Calculated properties

InZrHf [P6₃/mmc, no. 194] / HSE06 / elastic stiffness c33: 207.1 GPa / elastic stiffness c44: 55.46 GPa / highest Gamma-point phonon wavenumber of the calculated cell: 173.2 cm⁻¹ / energy of mixing ΔE_mix (reference states: Zr₂In and Hf₂In, both in space group P63/mmc): 1.811 meV atom⁻¹ / Voigt-Reuss-Hill Poisson ratio ν_VRH: 0.287 / speed of sound (longitudinal, polycrystalline): 4.320 km/s